Simulation summary

Calculations on Si3Ge (P-4m2) with a substitutional Mn concentration of 7.5×10²⁰/cm³ (2.08% of Si lattice sites) (ordered alloy, charge-neutral dopants repeated periodically, Si_2Ge_2-coordinated site, cell at the pristine-host r2SCAN lattice, site symmetry mm2 (C2v), spin-orbit omitted) with HSE06 on r²SCAN geometries (remark: not checked against measurements; another form is close in energy, and other methods may prefer it; its carriers are neither clearly free nor bound) yield a Γ→Z conduction valley energy at fraction 0.33 relative to the conduction band edge (undoped host) of 0.179 eV and a variation with doping of E_c − E_CBM for the valley at 0.33 of the way from Γ to Z of 0.002 eV.